Computed values

Compound & Symmetry & System & Theory & Result \\
\hline
ScSbTe$_{3}$ & #160 & temperature: 300, bands: hse06, carriers: holes, doping: 19 & AMSET without the carriers' screening of phonons (r2SCAN's bands fitted to HSE06's, with spin-orbit coupling) & share of polar phonons in the pure crystal's scattering of holes at 300 K 89 %; rate at which polar phonons scatter holes in the pure crystal at 300 K 63.9 per ps; Seebeck coefficient with 10¹⁹ holes per cm³ at 300 K by AMSET 204 μV/K \\
Ga$_{2}$GeTe & #122 & temperature: 300, carriers: holes, doping: 19 & r²SCAN & share of polar phonons in the pure crystal's scattering of holes at 300 K 76 %; rate at which polar phonons scatter holes in the pure crystal at 300 K 13.7 per ps; holes' deformation potential 1.8 eV; electronic permittivity, as AMSET was given it 13.6 \\
Sc$_{5}$Pt$_{2}$Au$_{3}$PbSn$_{2}$Bi$_{2}$ & #44 & - & AMSET without the carriers' screening of phonons (r2SCAN's bands fitted to HSE06's, with spin-orbit coupling) & share of polar phonons in the pure crystal's scattering of holes at 300 K 90 %; ratio of the best axis's peak power factor with holes at 300 K by AMSET to the worst axis's at that doping 1.1; peak power factor with holes at 300 K by AMSET along the best axis 65.2 μW/(cm K²); conductivity with 10¹⁹ holes per cm³ at 300 K by AMSET 584 S/cm; mobility with 10¹⁹ holes per cm³ at 300 K by AMSET 365 cm²/(V s) \\
wurtzite gallium(III) nitride & #186 & - & AMSET (r2SCAN's bands fitted to HSE06's, with spin-orbit coupling) & share of polar phonons in the pure crystal's scattering of holes at 300 K 73 %; ratio of the best axis's peak power factor with holes at 300 K by AMSET to the worst axis's at that doping 1.0; peak power factor with holes at 300 K by AMSET along the best axis 29.4 μW/(cm K²); conductivity with 10¹⁹ holes per cm³ at 300 K by AMSET 56 S/cm; mobility with 10¹⁹ holes per cm³ at 300 K by AMSET 35 cm²/(V s) \\
KAg$_{3}$Sn$_{4}$Ge$_{3}$Si$_{3}$As$_{12}$ & #1 & - & AMSET without the carriers' screening of phonons (r2SCAN's bands fitted to HSE06's, with spin-orbit coupling) & share of polar phonons in the pure crystal's scattering of holes at 300 K 87 %; ratio of the best axis's peak power factor with holes at 300 K by AMSET to the worst axis's at that doping 3.8; peak power factor with holes at 300 K by AMSET along the best axis 34.5 μW/(cm K²); conductivity with 10¹⁹ holes per cm³ at 300 K by AMSET 99 S/cm; mobility with 10¹⁹ holes per cm³ at 300 K by AMSET 62 cm²/(V s) \\
LiLuSn intermetallic & #216 & temperature: 300, bands: hse06, carriers: holes, doping: 19 & AMSET without the carriers' screening of phonons (r2SCAN's bands fitted to HSE06's, with spin-orbit coupling) & share of polar phonons in the pure crystal's scattering of holes at 300 K 59 %; rate at which polar phonons scatter holes in the pure crystal at 300 K 65.5 per ps; Seebeck coefficient with 10¹⁹ holes per cm³ at 300 K by AMSET 555 μV/K \\
SrTi$_{2}$O$_{5}$ (strontium titanium oxide) & #63 & temperature: 300, carriers: holes, doping: 19 & r²SCAN & share of polar phonons in the pure crystal's scattering of holes at 300 K 88 %; rate at which polar phonons scatter holes in the pure crystal at 300 K 41.5 per ps; holes' deformation potential 3.1 eV; electronic permittivity, as AMSET was given it 5.2; static permittivity, as AMSET was given it 65.8 \\
BiCuOSe (bismuth copper oxyselenide) & #129 & - & AMSET without the carriers' screening of phonons (r2SCAN's bands fitted to HSE06's, with spin-orbit coupling) & share of polar phonons in the pure crystal's scattering of holes at 300 K 97 %; ratio of the best axis's peak power factor with holes at 300 K by AMSET to the worst axis's at that doping 2.9; peak power factor with holes at 300 K by AMSET along the best axis 17.1 μW/(cm K²); conductivity with 10¹⁹ holes per cm³ at 300 K by AMSET 29 S/cm; mobility with 10¹⁹ holes per cm³ at 300 K by AMSET 18 cm²/(V s) \\